Simulation summary

compound; system; theory; remark; lower limit of log10 of the uptake-rate ratio Cu(111)/SiO₂ at 150 °C; lower limit of log10 of the uptake-rate ratio Cu(111)/SiO₂ at 250 °C; lower limit of log10 of the uptake-rate ratio Cu(111)/SiO₂ at 350 °C; upper bound of log_10(r_Cu(111)/r_SiO₂), r = uptake rate, at 150 °C; upper bound of log_10(r_Cu(111)/r_SiO₂), r = uptake rate, at 250 °C; upper bound of log_10(r_Cu(111)/r_SiO₂), r = uptake rate, at 350 °C
bare Cu(111) vs. a-SiO₂ (4.1 OH/nm²); "initial uptake of tetraisopropoxohafnium after the inhibitor aniline (100 Pa; a layer with a one-molecule gap in each cell wherever it stays), 10 Pa precursor partial pressure"; transition-state theory on rev-vdW-DF2//r²SCAN+rVV10 (no better than guessing on published processes); "this method missed its lab check on sticking probabilities; first steps on ideal surfaces, not a film's selectivity; one patch of a glass that a learned potential made; the limits are for a further step that takes 1 s or no time; the slab has a lower form; this approach missed its lab check on selectivity; uptake on Cu(111) is rough"; -2.8; -3.8; -4.3; 0.0; -0.7; -1.6